{"compound": "Cr4 Se8 Zr1", "space_group": "P-3m1", "method": "mBEEF", "density of electronic states g(E) within roughly 0.4 eV on either side of the Fermi level [states/eV per atom]": 0.270, "near-E_F spin polarization [%]": 50.08, "maximum local spin moment [Bohr magnetons]": 3.072}
{"compound": "O1 S3 Sb3", "space_group": "P63/m", "method": "MS2", "remark": "doubtful", "density of electronic states g(E) within roughly 0.4 eV on either side of the Fermi level [states/eV per atom]": 0.270}